pristine W(110), Cl atom (in Cl4W; bonded to W, and to W of the surface; one of 3 alike) of reacted WCl6 (split into Cl4W (on W) and 2 × Cl (on W)), adsorbate coverage of 0.88 per nm²
functional: r²SCAN ΔSCF on r²SCAN+rVV10 geometries
remark: its lab check passed, but had no case like this; other products may be lower
Cl 2p3/2 core-level binding energy relative to E_F (calibrated against one experimental peak): 199.02 eV

hydrogen-passivated Si(100)-2×1 surface with a single H on every dimer atom, Cl atom (bonded to Mo, and to Si of the surface) of intact adsorbed MoOCl4, adsorbate coverage of 0.85 per nm²
functional: HSE06 ΔSCF on r²SCAN+rVV10 geometries
remark: its lab check passed, but had no case like this; partly dissociated, with a bond stretched by over 18%; at best metastable, as a reacted form is lower; a bond of the surface opens
Cl 2p3/2 binding energy (referenced to the vacuum level of the adsorbate-free surface, calibrated to one measured line): 204.25 eV

a-HfO2 (6.7 OH/nm²), Cl atom (bonded to Si, and to Hf of the surface; one of 2 alike) of intact adsorbed SiMeCl3, adsorbate coverage of 0.84 per nm²
functional: PBEsol ΔSCF on r²SCAN+rVV10 geometries
remark: its lab check passed, but had no case like this; one small patch, and a learned potential made the glass; at best metastable, as a reacted form is lower; a bond of the surface opens
Cl 2p3/2 binding energy (referenced to the vacuum level of the adsorbate-free surface, calibrated to one measured line): 203.40 eV

symmetrically dimerized bare diamond(100)(2×1) surface, Cl atom (in CH2AlCl; bonded to Al) of reacted AlMe2Cl (split into CH2AlCl (on C), CH3 (on C) and H (on C)), adsorbate coverage of 0.99 per nm²
functional: r²SCAN ΔSCF on r²SCAN+rVV10 geometries
remark: its lab check passed, but had no case like this; other products may be lower
Cl 2p3/2 binding energy (referenced to the vacuum level of the adsorbate-free surface, calibrated to one measured line): 205.26 eV

pristine (010) facet of β-phase Ga2O3, Cl atom (bonded to O of the surface) of reacted Cl2 (split into Cl (on O) and Cl (on Ga)), adsorbate coverage of 0.73 per nm²
functional: PBEsol ΔSCF on r²SCAN+rVV10 geometries
remark: its lab check passed, but had no case like this; the surface is metastable, as it has a lower form; other products may be lower; less sure, as electrons probably drifted into a level that the hole pulls down
Cl 2p3/2 binding energy (referenced to the vacuum level of the adsorbate-free surface, calibrated to one measured line): 207.12 eV

bare (010) surface of NiSi (space group Pnma, b < a and b < c), Cl atom (bonded to Si of the surface) of reacted NbCl5 (split into Cl3Nb (on Ni and Si), Cl (on Si) and Cl (on Ni and Si)), adsorbate coverage of 0.89 per nm²
functional: r²SCAN ΔSCF on r²SCAN+rVV10 geometries
remark: its lab check passed, but had no case like this; the thin slab distorts; the surface is metastable, as it has a lower form; other products may be lower
Cl 2p3/2 core-level binding energy relative to E_F (calibrated against one experimental peak): 198.32 eV

hydroxylated monoclinic ZrO2(-111), with 4.5 bridging OH per nm², Cl atom (in Cl2Hf; bonded to Hf) of the adsorbed product of the step O-H* + O-HfCl3* → (O)2HfCl2* + HCl (earlier: HfCl4 binds at O-H and loses Cl as HCl), coverage 0.75 per nm²
functional: HSE06 ΔSCF on r²SCAN+rVV10 geometries
remark: its lab check passed, but had no case like this; the product may have lower forms
Cl 2p3/2 binding energy (referenced to the vacuum level of the adsorbate-free surface, calibrated to one measured line): 202.74 eV

bare Ta(110), Cl atom (bonded to Hf, and to 3 Ta of the surface; one of 2 alike) of intact adsorbed HfCl4, coverage 0.81 per nm²
functional: RPBE ΔSCF on r²SCAN+rVV10 geometries
remark: its lab check passed, but had no case like this; partly dissociated, with a bond stretched by over 18%
Cl 2p3/2 core-level binding energy relative to E_F (calibrated against one experimental peak): 199.92 eV

bare cubic TaN(100), distorted, Cl atom (bonded to Mo, and to Ta of the surface; Cl-Mo 2.42 Å, Cl-surface Ta 2.40 Å) of intact adsorbed MoOCl4, coverage 0.65 per nm²
functional: r²SCAN ΔSCF on r²SCAN+rVV10 geometries
remark: its lab check passed, but had no case like this; the thin slab distorts; the surface is metastable, as it has a lower form; partly dissociated, with a bond stretched by over 18%; the slab is probably too thin, so it may be 0.4 eV off; at best metastable, as a reacted form is lower
Cl 2p3/2 core-level binding energy relative to E_F (calibrated against one experimental peak): 199.32 eV

fluorinated w-ZnO(10-10), 11.9 F nm⁻², Cl atom (bonded to 2 Zn of the surface) of reacted SiHCl3 (split into Cl2HSi (on O) and Cl (on Zn)), adsorbate coverage of 0.75 per nm²
functional: r²SCAN ΔSCF on r²SCAN+rVV10 geometries
remark: its lab check passed, but had no case like this; the surface is metastable, as it has a lower form; other products may be lower
Cl 2p3/2 binding energy (referenced to the vacuum level of the adsorbate-free surface, calibrated to one measured line): 205.64 eV

bare Rh(111), Cl atom (bonded to Si) of intact adsorbed SiMeCl3, coverage 1.01 per nm²
functional: PBEsol ΔSCF on r²SCAN+rVV10 geometries
remark: its lab check passed, but had no case like this; at best metastable, as a reacted form is lower; the hole is probably overscreened in this small cell; a charge-transfer final state, so the main line may lie higher
Cl 2p3/2 core-level binding energy relative to E_F (calibrated against one experimental peak): 200.33 eV

bare Al(111), Cl atom (in BCl2; bonded to B) of the adsorbed product of the step BCl3 → BCl2* + Cl*, coverage 0.91 per nm²
functional: RPBE ΔSCF on r²SCAN+rVV10 geometries
remark: its lab check passed, but had no case like this; the product may have lower forms
Cl 2p3/2 core-level binding energy relative to E_F (calibrated against one experimental peak): 198.95 eV

hydroxylated α-Al2O3(0001), with 15.3 bridging OH per nm², Cl atom (in CH3AlClO3; bonded to Al; accepting an H bond from O) of the adsorbed product of the step O-AlMeCl* + O3 → O-AlCl(OOOMe)* (earlier: AlMe2Cl monomer binds at O-H and loses Me as CH4), coverage 0.73 per nm²
functional: r²SCAN ΔSCF on r²SCAN+rVV10 geometries
remark: its lab check passed, but had no case like this; the product may have lower forms
Cl 2p3/2 binding energy (referenced to the vacuum level of the adsorbate-free surface, calibrated to one measured line): 202.43 eV

bare Ge(100) in the p(2×2) buckled-dimer reconstruction, Cl atom (bonded to Ta, and to Ge of the surface) of intact adsorbed TaCl5, adsorbate coverage of 0.78 per nm²
functional: PBEsol ΔSCF on r²SCAN+rVV10 geometries
remark: its lab check passed, but had no case like this
Cl 2p3/2 binding energy (referenced to the vacuum level of the adsorbate-free surface, calibrated to one measured line): 203.62 eV

bare (110) face of GaAs, Cl atom (bonded to Ga of the surface) of reacted Cl2 (split into Cl (on As) and Cl (on Ga)), adsorbate coverage of 0.74 per nm²
functional: PBEsol ΔSCF on r²SCAN+rVV10 geometries
remark: its lab check passed, but had no case like this; other products may be lower
Cl 2p3/2 binding energy (referenced to the vacuum level of the adsorbate-free surface, calibrated to one measured line): 202.92 eV

bare (10-10) face of AlN, Cl atom (in Cl3Ti; bonded to Ti, and to Al of the surface; Cl-Ti 2.49 Å, Cl-surface Al 2.27 Å) of the adsorbed product of the step TiCl4 → TiCl3* + Cl*, adsorbate coverage of 1.08 per nm²
functional: PBEsol ΔSCF on r²SCAN+rVV10 geometries
remark: its lab check passed, but had no case like this; the product may have lower forms
Cl 2p3/2 binding energy (referenced to the vacuum level of the adsorbate-free surface, calibrated to one measured line): 204.91 eV

bare (100) face of TiN, Cl atom (in Cl4W; bonded to W, and to Ti of the surface; one of 4 alike) of reacted WCl6 (split into Cl4W (on N and Ti) and 2 × Cl (on Ti)), adsorbate coverage of 0.86 per nm²
functional: RPBE ΔSCF on r²SCAN+rVV10 geometries
remark: its lab check passed, but had no case like this; other products may be lower
Cl 2p3/2 core-level binding energy relative to E_F (calibrated against one experimental peak): 199.13 eV

Ir(111), with a quarter layer of O in fcc hollows (2×2), Cl atom (bonded to Si; one of 2 alike) of intact adsorbed SiMeCl3, coverage 0.98 per nm²
functional: PBEsol ΔSCF on r²SCAN+rVV10 geometries
remark: its lab check passed, but had no case like this; at best metastable, as a reacted form is lower; the hole is probably overscreened in this small cell; a charge-transfer final state, so the main line may lie higher
Cl 2p3/2 core-level binding energy relative to E_F (calibrated against one experimental peak): 199.95 eV

(111) facet of MgO, hydroxylated to 13.1 bridging OH per nm², Cl atom (bonded to Mo; one of 2 alike) of intact adsorbed MoO2Cl2, adsorbate coverage of 1.09 per nm²
functional: PBEsol ΔSCF on r²SCAN+rVV10 geometries
remark: its lab check passed, but had no case like this; a bond of the surface opens; less sure, as electrons probably drifted into a level that the hole pulls down
Cl 2p3/2 binding energy (referenced to the vacuum level of the adsorbate-free surface, calibrated to one measured line): 201.77 eV

hydroxylated bixbyite Y2O3(111), with 3.1 bridging OH per nm², Cl atom (in Cl3Ti; bonded to Ti) of the adsorbed product of the step O-H* + TiCl4 → O-TiCl3* + HCl, coverage 0.52 per nm²
functional: r²SCAN ΔSCF on r²SCAN+rVV10 geometries
remark: its lab check passed, but had no case like this; the product may have lower forms
Cl 2p3/2 binding energy (referenced to the vacuum level of the adsorbate-free surface, calibrated to one measured line): 201.95 eV

clean CoSi2(111) surface with Si–Co–Si trilayer termination, Cl atom (bonded to Si and Co of the surface) of reacted PCl3 (split into P (on Co and Si), 2 × Cl (on Si) and Cl (on Co and Si)), adsorbate coverage of 0.91 per nm²
functional: RPBE ΔSCF on r²SCAN+rVV10 geometries
remark: its lab check passed, but had no case like this; other products may be lower
Cl 2p3/2 core-level binding energy relative to E_F (calibrated against one experimental peak): 199.15 eV

amorphous SiO2 with 4.1 OH per nm², Cl atom (in Cl2Sn; bonded to Sn; one of 2 alike) of the adsorbed product of the step O-H* + O-SnCl3* → (O)2SnCl2* + HCl (earlier: SnCl4 binds at O-H and loses Cl as HCl), coverage 0.69 per nm²
functional: PBEsol ΔSCF on r²SCAN+rVV10 geometries
remark: its lab check passed, but had no case like this; one small patch, and a learned potential made the glass; the surface is metastable, as it has a lower form; the product may have lower forms
Cl 2p3/2 binding energy (referenced to the vacuum level of the adsorbate-free surface, calibrated to one measured line): 205.59 eV

pristine (0001) facet of β-phase Si3N4, Cl atom (in Cl2HSi; bonded to Si) of reacted SiHCl3 (split into Cl2HSi (on N and Si) and Cl (on Si)), adsorbate coverage of 0.67 per nm²
functional: r²SCAN ΔSCF on r²SCAN+rVV10 geometries
remark: its lab check passed, but had no case like this; the surface is metastable, as it has a lower form; other products may be lower
Cl 2p3/2 binding energy (referenced to the vacuum level of the adsorbate-free surface, calibrated to one measured line): 206.05 eV

pristine Pt(111), Cl atom (in Cl3Si; bonded to Si; one of 2 alike) of reacted SiHCl3 (split into Cl3Si (on Pt) and H (on Pt)), adsorbate coverage of 0.94 per nm²
functional: RPBE ΔSCF on r²SCAN+rVV10 geometries
remark: its lab check passed, but had no case like this; other products may be lower
Cl 2p3/2 core-level binding energy relative to E_F (calibrated against one experimental peak): 198.82 eV

HfO2/Ge(001), added Cl atom (bonded to 1 Ge at 2.22 Å and 1 Hf at 3.03 Å with an angle of 125°; 1.2 Å into the amorphous HfO2 from the interface) at a Ge dangling bond (backed by three Ge) with added Cl (charge 0; 0.2 Å into the amorphous HfO2 from the interface) in a stack
functional: HSE06 ΔSCF
remark: atoms' shifts narrowly missed their lab check; one small model of the interface; includes a wider rearrangement of the stack
Cl 2p3/2 BE (vs. Ge VBM, calibrated to one measured peak): 198.69 eV

bare C54-TiSi2(001), Cl atom (in Cl3Mo; bonded to Mo, and to Ti of the surface; one of 2 alike) of reacted MoCl5 (split into Cl3Mo (on Si and Ti) and 2 × Cl (on Ti)), coverage 0.64 per nm²
functional: r²SCAN ΔSCF on r²SCAN+rVV10 geometries
remark: its lab check passed, but had no case like this; the thin slab distorts; the surface is metastable, as it has a lower form; may be in another magnetic state; other products may be lower
Cl 2p3/2 core-level binding energy relative to E_F (calibrated against one experimental peak): 198.61 eV

pristine hexagonal La2O3(0001), Cl atom (bonded to Hf, and to 2 La of the surface) of intact adsorbed HfCl4, adsorbate coverage of 0.83 per nm²
functional: PBEsol ΔSCF on r²SCAN+rVV10 geometries
remark: its lab check passed, but had no case like this; a little less sure, as it converged slowly
Cl 2p3/2 binding energy (referenced to the vacuum level of the adsorbate-free surface, calibrated to one measured line): 203.37 eV

Ru(0001), with a quarter layer of O in hcp hollows (2×2), Cl atom (in Cl4W; bonded to W, and to Ru of the surface) of reacted WCl6 (split into Cl4W (on O and Ru) and 2 × Cl (on Ru)), coverage 0.99 per nm²
functional: PBEsol ΔSCF on r²SCAN+rVV10 geometries
remark: its lab check passed, but had no case like this; other products may be lower
Cl 2p3/2 core-level binding energy relative to E_F (calibrated against one experimental peak): 199.17 eV

bare (10-10) face of GaN, Cl atom (bonded to Ta) of intact adsorbed TaCl5, adsorbate coverage of 1.01 per nm²
functional: r²SCAN ΔSCF on r²SCAN+rVV10 geometries
remark: its lab check passed, but had no case like this; partly dissociated, with a bond stretched by over 18%
Cl 2p3/2 binding energy (referenced to the vacuum level of the adsorbate-free surface, calibrated to one measured line): 203.29 eV